Simulation summary

Within HSE06 + spin-orbit coupling, Cd0.5Mg0.5Te/Hg0.1875Cd0.8125Te (substrate: CdTe(001)) is found to have an electron barrier from the first layer into the second of -0.714 eV, a hole barrier from the first layer into the second of -0.417 eV, a theoretical first layer's gap of 2.049 eV and a theoretical second layer's gap of 0.919 eV.
Within r2SCAN, Hf2Pd deposited on AlN(10-10) is found to have an interface energy of 1.35 J/m².
Within r2SCAN+rVV10 with dielectric-dependent hybrid r2SCAN band edges, chalcopyrite MgGeP2(110)/cubic AlP(110) (remark: not checked against measurements) is found to have a valence offset (film less substrate) of 0.27 eV and a conduction offset (film less substrate) of -0.01 eV.
crystalline Al3Tc deposited on a-Al2O3 was studied in r2SCAN (remark: a learned potential made the glass), where its work function of the parted electrode equals 4.287 eV and its unrelaxed work of separation equals 2.240 J/m².
1L GaS/Ir(111) was studied in r2SCAN+rVV10, where its unrelaxed work of separation equals 0.866 J/m², its spacing equals 2.312 Å, its work function of the contact equals 5.634 eV and its change of vacuum level on adding the sheet equals -1.169 eV.
Within r2SCAN+rVV10, the cubic SrPd2(111)/rhombohedral RhF3(01-12) interface is found to have a shortest distance across of 2.21 Å and an interface dipole of -5.05 eV.
Within r2SCAN+rVV10, the orthorhombic WP2(111)/trigonal BaMg2As2(0001) interface is found to have a shortest distance across of 2.41 Å and an interface dipole of 1.20 eV.
ZnS0.125Te0.875/GaP0.3125Sb0.6875 on InP(110) was studied in HSE06 + spin-orbit coupling, where its hole barrier from the first layer into the second equals -0.560 eV, its theoretical first layer's gap equals 1.898 eV and its theoretical second layer's gap equals 0.833 eV.
Within HSE06 + spin-orbit coupling, Al0.5Ga0.5P/Al0.1875Ga0.8125P0.875Sb0.125 (substrate: Al0.5Ga0.5P(001)) is found to have an electron barrier from the first layer into the second of 0.110 eV, a hole barrier from the first layer into the second of -0.664 eV, a theoretical first layer's gap of 2.233 eV and a theoretical second layer's gap of 1.679 eV.
Within r2SCAN+rVV10, a film of Rh(111) on molybdenum disilicide-structured MoSi2(110) is found to have a spacing of 2.00 Å.
Within r2SCAN, Ti2Pd on 6H-SiC(0001) is found to have an interface energy of 1.11 J/m².
Within r2SCAN, Zr3Ir deposited on AlAs(001) is found to have an interface energy of -0.12 J/m².
a film of Pt(001) on BN(0001) (layered boron nitride type) was studied in r2SCAN+rVV10 (remark: this method failed its lab check), where its work of separation equals 0.58 J/m², its work of adhesion (at most twice the metal's surface energy) equals 0.58 J/m² and its contact angle equals 140 degrees.
F-43m SiGe(110) on P-4m2 AlGaAs2(100) [zincblende (110)], fit 3 was studied in r2SCAN+rVV10 (remark: this method missed its lab check), where its valence offset (film less substrate) equals 0.52 eV and its conduction offset (film less substrate) equals -0.17 eV.
Within r2SCAN+rVV10 with HSE06 band edges, a film of Ta(110) on bixbyite-structured Y2O3(110) is found to have an electron barrier of 1.55 eV.
Zr2Si deposited on AlGaN2(000-1) was studied in r2SCAN, where its interface energy equals -1.07 J/m².